DFT results

compound  space group  case  theory  remark  ²⁷Al Fermi contact coupling A_iso [MHz]  ²⁷Al dipolar hyperfine coupling b (A∥ = a_iso + 2b) [MHz]
wurtzite AlN  P63mc  Sc on Al's site next to a vacancy of N, charge -1, spin 1, about Cs symmetry, nucleus: Al with 4 N at 1.89 to 1.90 Å, 4.84 Å from the atom with the most spin  HSE  the isotropic part lacks core polarization  7.96  0.71